compound & system & theory & remark & result \\
\hline
amorphous HfO2 surface with an OH density of 6.7 nm⁻² & reaction HfCl4 → HfCl3* + Cl* at a full inhibitor layer of FC6H4NH2 (bound by FC6H4NH2 + OH* → C6H5NF* + H2O; 3.3 per nm²), surface cell area 1.19 nm², p = 10 Pa & transition-state theory on rev-vdW-DF2//r2SCAN+rVV10 & not checked against measurements; from a constrained structure, not a true saddle; one patch of a glass that a learned potential made; the top may be a constrained point on the way into the layer; the top of the way in, as none of the reaction's own was located; with estimated vibrations & log10 of net reaction events per site per second at 150 °C, disregarding competing reactions -6.3; log10 of net reaction events per site per second at 250 °C, disregarding competing reactions -5.3; log10 of net reaction events per site per second at 350 °C, disregarding competing reactions -4.7 \\
methylated amorphous SiO2 (a model of SiOCH), with 2.8 Si-CH3 and 1.4 OH per nm² & reaction [C4H12NSi]* + Ru(C6H6)(chd) → [C4H12NSi]Ru(C6H6)* + chd (Ru(C6H6)(chd) = (benzene)(1,3-cyclohexadiene)ruthenium) at a full inhibitor layer of bis(dimethylamino)dimethylsilane (bound by SiMe2(NMe2)2 + H* → SiC4H12N* + C2H7N; 0.7 per nm²), 1.45 nm² cell, gas at 10 Pa & transition-state theory on r2SCAN+rVV10 & not checked against measurements; from a constrained structure, not a true saddle; one patch of a glass that a learned potential made; the products lie above the transition state; the slab may have a lower form; with estimated vibrations & log10 of net reaction events per site per second at 150 °C, disregarding competing reactions -23.9 \\
bare TiN(100) & reaction Ru(tmm)(CO)3 → Ru(tmm)(CO)2* + CO* (Ru(tmm)(CO)3 = tricarbonyl(trimethylenemethane)ruthenium) at a full inhibitor layer of 1-octanethiol (bound by OctSH → C8H17S* + ½ H2; 5.6 per nm²), 1.78 nm² cell, gas at 10 Pa & transition-state theory on optB88-vdW//r2SCAN+rVV10 & not checked against measurements; from a constrained structure, not a true saddle; the final products' energy is unknown; with estimated vibrations & log10 of net reaction events per site per second at 150 °C, disregarding competing reactions -78.6; log10 of net reaction events per site per second at 250 °C, disregarding competing reactions -64.1; log10 of net reaction events per site per second at 350 °C, disregarding competing reactions -54.1 \\
clean (0001) surface of ruthenium & reaction Ru(EtCp)2 → C14H17Ru* + H* (by C-H scission; Ru(EtCp)2 = bis(ethylcyclopentadienyl)ruthenium) at a full inhibitor layer of octylphosphonic acid (bound by OctPO3H2 → PC8H18O3* + ½ H2; 5.7 per nm²), surface cell area 1.57 nm², p = 10 Pa & transition-state theory on r2SCAN+rVV10 & not checked against measurements; a structure isn't fully relaxed; a surface atom is drawn up, over an unknown barrier; from a constrained structure, not a true saddle; the final products' energy is unknown; with estimated vibrations & log10 of net reaction events per site per second at 150 °C, disregarding competing reactions -141.2; log10 of net reaction events per site per second at 250 °C, disregarding competing reactions -114.6; log10 of net reaction events per site per second at 350 °C, disregarding competing reactions -96.4 \\